Simulation summary

## orthorhombic SrCa(CO$_3$)$_2$ (Pmc2$_1$)
HSE06 hybrid DFT results
calculated band gap: 6.79 eV

## Ba2InNbO6 (Fm-3m), (210) surface
r2SCAN meta-GGA results
surface energy σ: 1.30 J/m²

## orthorhombic Gd$_2$TiO$_5$
r²SCAN+U with independent particles and r²SCAN+U's gap, at long wavelengths results
Δn(ω→0) in the IPA: 0.020
n(0) (IPA): 2.11

## tetragonal Ba$_2$ZnN$_2$ (I4/mmm)
Boltzmann equation in r²SCAN results
fraction of the phonon thermal conductivity carried by interband tunneling at 300 K (r2SCAN BTE): 7.00 %
max-to-min anisotropy ratio of the phonon thermal conductivity at 300 K from r²SCAN BTE calculations: 1.23
smallest principal value of the lattice thermal conductivity tensor at 300 K from the Boltzmann transport equation with r²SCAN: 2.62 W/(m·K)
r2SCAN BTE mode-averaged phonon linewidth normalized by frequency at 300 K: 4.40 %
mean phonon thermal conductivity at 300 K calculated with the r2SCAN functional: 2.83 W/(m·K)

## Ba(ClO4)2 (Fddd)
r²SCAN+rVV10 results
total magnetic moment per atom: 0.00 μB per atom

## rhombohedral ordered Cd$_{0.8}$Zn$_{0.2}$Te (R3m)
Boltzmann equation in r²SCAN results
fraction of the phonon thermal conductivity carried by interband tunneling at 300 K (r2SCAN BTE): 2.72 %
max-to-min anisotropy ratio of the phonon thermal conductivity at 300 K from r²SCAN BTE calculations: 1.04
smallest principal value of the lattice thermal conductivity tensor at 300 K from the Boltzmann transport equation with r²SCAN: 3.82 W/(m·K)
r2SCAN BTE mode-averaged phonon linewidth normalized by frequency at 300 K: 2.34 %
mean phonon thermal conductivity at 300 K calculated with the r2SCAN functional: 3.91 W/(m·K)

## orthorhombic AlSb$_3$O$_6$(010) (Cmc2$_1$)
r2SCAN meta-GGA results
surface energy σ: 0.10 J/m²

## C15 TaV$_2$ (Fd$\bar{3}$m)
r²SCAN, from the optical spectrum results
Drude plasma frequency: 3.33 eV